## Hg3ZnSe2TeS (space group Pm), +2% biaxial strain in the (001) plane
MACE-MPA-0 (machine-learned potential) results
strain energy: 4.675 meV per atom
mean in-plane stress σ∥ (positive = tensile): 1.227 GPa

## Hf3Zr2S3Se7 (space group P3m1), +0.75% biaxial strain in the (0001) plane
rVV10 results
strain energy: 1.227 meV per atom
mean in-plane stress σ∥ (positive = tensile): 1.017 GPa

## AuSbV2O7 (space group C2, No. 5), (001) in-plane biaxial strain of +3%
DFT (PBEsol) results
strain energy: 4.373 meV per atom
mean in-plane stress σ∥ (positive = tensile): 1.780 GPa

## scheelite LaNbO4, (001) plane strained biaxially by +3%, remaining dimensions unchanged
MACE-MPA-0 (machine-learned potential) results
strain energy: 21.13 meV per atom
mean in-plane stress σ∥ (positive = tensile): 7.121 GPa

## In2GaAlO6 (space group Cm, No. 8), (001) plane strained biaxially by -3%, remaining dimensions unchanged
MACE-MPA-0+D3(BJ) (machine-learned potential) results
strain energy: 17.96 meV per atom
mean in-plane stress σ∥ (positive = tensile): -8.475 GPa

## Hf2ZrNbO8 (space group Pmm2, No. 25), (001) in-plane biaxial strain of +2%
PET-OMAD-S (machine-learned potential) results
strain energy: 15.52 meV per atom
mean in-plane stress σ∥ (positive = tensile): 11.11 GPa

## InAlPAs (space group Pmm2, No. 25), under +5.4% shear between [100] and [010]
CHGNet 0.3.0 (machine-learned potential) results
strain energy: 0.874 meV per atom
τ_shear: 0.214 GPa

## Pt2GeSi (space group Pmma, No. 51), (001) in-plane biaxial strain of +3%
PET-OMat-S (machine-learned potential) results
strain energy: 19.36 meV per atom
mean in-plane stress σ∥ (positive = tensile): 6.339 GPa

## Ti2S3O (space group Amm2, No. 38), uniaxially strained by +0.8% along [010]
PET-OMat-S (machine-learned potential) results
strain energy: 0.669 meV per atom
uniaxial stress (tension positive): 1.521 GPa

## GeCSe4 (space group Cc, No. 9), under +3.38% shear between [100] and [010]
PET-OMAD-S (machine-learned potential) results
strain energy: 1.338 meV per atom
τ_shear: 0.513 GPa

## ScInN2 (space group R-3m), +3% uniaxial strain along [0001]
PET-MAD-S 1.6 (machine-learned potential) results
strain energy: 11.44 meV per atom
uniaxial stress (tension positive): 10.28 GPa

## MgCdSSe (space group P3m1, No. 156), (10-10) in-plane biaxial strain of -1.6%
SevenNet-l3i5 (machine-learned potential) results
strain energy: 2.945 meV per atom
mean in-plane stress σ∥ (positive = tensile): -1.111 GPa

## ZnSe, (110) in-plane biaxial strain of -2.25%
PET-OMAD-S (machine-learned potential) results
strain energy: 8.382 meV per atom
mean in-plane stress σ∥ (positive = tensile): -2.687 GPa

## Sn5SbAs6 (space group Cm, No. 8), (100) in-plane biaxial strain of +0.5%
PET-OMAD-S (machine-learned potential) results
strain energy: 0.256 meV per atom
mean in-plane stress σ∥ (positive = tensile): 0.328 GPa

## YBiV2O8 (space group I-4m2), +3% biaxial strain in the (110) plane, other dimensions held
DFT (PBEsol) results
remark: doubtful
strain energy: 21.27 meV per atom

## L12 MgAg3 (space group Pm-3m, No. 221), (001) in-plane biaxial strain of +0.5%
MACE-MPA-0 (machine-learned potential) results
strain energy: 0.154 meV per atom
mean in-plane stress σ∥ (positive = tensile): 0.267 GPa

## W3Se5S, freestanding sheet, +0.5% in-plane biaxial strain
Stillinger-Weber (force field) results
strain energy: 0.729 meV per atom
average in-plane stress σ2D (+ tensile, − compressive): 0.754 N/m

## zinc-blende BP (space group F-43m), -4.5% biaxial strain in the (111) plane
GFN1-xTB (tight binding) results
strain energy: 69.46 meV per atom
mean in-plane stress σ∥ (positive = tensile): -22.39 GPa

## Al2PAs (space group P3m1), -1% uniaxial strain along [0001]
DFT (PBEsol) results
strain energy: 1.079 meV per atom
uniaxial stress (tension positive): -1.486 GPa

## B2AlP2As (space group P3m1, No. 156), +2.4% axial strain along [0001] at fixed cross-section
DFT (PBE) results
strain energy: 7.302 meV per atom
uniaxial stress (tension positive): 6.456 GPa

## ZrAu4 (space group Pnma), +2.25% shear strain between [100] and [010]
EAM (force field) results
strain energy: 0.549 meV per atom
τ_shear: 0.399 GPa

## Ba2TiSnO6 (space group Pmm2, No. 25), (001) in-plane biaxial strain of +1.5%
rigid-ion Morse (force field) results
remark: doubtful
strain energy: 4.702 meV per atom
mean in-plane stress σ∥ (positive = tensile): 3.643 GPa

## CdHgSSe (space group R3m, No. 160), (0001) in-plane biaxial strain of -1%
DFT (PBEsol) results
strain energy: 1.685 meV per atom
mean in-plane stress σ∥ (positive = tensile): -0.927 GPa

## kochkarite (PbBi4Te7) (space group P-3m1), -0.75% biaxial strain in the (0001) plane
GFN1-xTB (tight binding) results
strain energy: 0.514 meV per atom
mean in-plane stress σ∥ (positive = tensile): -0.367 GPa

## In3GaTe2Se2 (space group P3m1, No. 156), (0001) in-plane biaxial strain of +0.5%
PBE+D3(BJ) results
strain energy: 0.207 meV per atom
mean in-plane stress σ∥ (positive = tensile): 0.342 GPa

## GeSi3O8 (space group C2), -2% uniaxial strain along [001]
DFT-LDA results
strain energy: 0.818 meV per atom
uniaxial stress (tension positive): -0.951 GPa

## InGaAl2O6 (space group Cm), +1% biaxial strain in the (001) plane, other dimensions held
DFT-LDA results
remark: doubtful
strain energy: 1.545 meV per atom

## Cd2SSe (space group P3m1, No. 156), (11-20) in-plane biaxial strain of +3%
Stillinger-Weber (force field) results
strain energy: 17.09 meV per atom
mean in-plane stress σ∥ (positive = tensile): 3.381 GPa

## Sn2GePb5 (space group Pmm2, No. 25), (001) in-plane biaxial strain of +1%
MACE-MPA-0 (machine-learned potential) results
strain energy: 0.540 meV per atom
mean in-plane stress σ∥ (positive = tensile): 0.229 GPa

## Ge3Si5 (space group Amm2, No. 38), (001) in-plane biaxial strain of +1.5%
CHGNet 0.3.0 (machine-learned potential) results
strain energy: 1.428 meV per atom
mean in-plane stress σ∥ (positive = tensile): 0.677 GPa

## TiSiO4 (space group P63mc), +0.5% biaxial strain in the (0001) plane
DFT (PBE) results
strain energy: 0.469 meV per atom
mean in-plane stress σ∥ (positive = tensile): 0.717 GPa

## Hg6ZnSeTe6 (space group R3m), +1% biaxial strain in the (0001) plane
PET-OMAD-S (machine-learned potential) results
strain energy: 1.512 meV per atom
mean in-plane stress σ∥ (positive = tensile): 0.730 GPa